Calculated properties

Task: estimate the DFT (r2SCAN) result for missing O atom with 2 H atoms added, near the boundary of amorphous HfO2 on amorphous InGaZn4O7 (6.7 Å into the a-InGaZn4O7 from interface 1) (remark: one site in one model; a lower structure may be missing; the passivant doesn't stay bonded at the defect; includes a wider rearrangement of the stack; not checked against measurements).
Answer: E_B (bound if positive) relative to 2 separate interstitial H atoms at 5.8 Å in a-InGaZn4O7, for E_F = E_VBM(a-InGaZn4O7) -0.29 eV, interstitial-H binding energy (positive if bound) relative to 2 separate H_i 5.8 Å into amorphous InGaZn4O7, Fermi energy at the a-InGaZn4O7 gap center -0.29 eV and BE (positive if bound) vs. 2 separate interstitial H 5.8 Å into a-InGaZn4O7, E_F set at the a-InGaZn4O7 CBM -0.29 eV